Q: What does LDA give for HfGeSi4N8 (No. 82) (remark: doubtful: it includes the strain energy of another functional's geometry)?
A: The ΔH_mix relative to GeSi2N4 (I-42d) and HfSi2N4 (I-42d) is 73.00 meV/atom.